Calculated properties

* Cu3Au-type TaIr₃, at 6 GPa: rSCAN DOS within ~0.2 eV of E_F 0.310 states/eV per atom, mean Fermi velocity ⟨v_F⟩ 6.755 10⁵ m/s
* CsAg2RhCl6 [R-3]: MACE-MPA-0 (machine-learned potential) Hill shear modulus 5.98 GPa, VRH-averaged elastic modulus E 16.01 GPa, elastic constant C11 33.00 GPa, elastic constant C12 18.60 GPa, elastic constant C13 8.89 GPa, elastic constant C33 19.86 GPa